Computed values

## CHCHCHC on N/Ti-terminated TiN(100)
rev-vdW-DF2 results
shortest C–N bond length between adsorbate and surface: 1.40 angstrom
shortest C–Ti bond length between adsorbate and surface: 2.08 angstrom
longest C-C bond length in the adsorbate: 1.44 angstrom
maximum C-H bond length within the adsorbate: 1.10 angstrom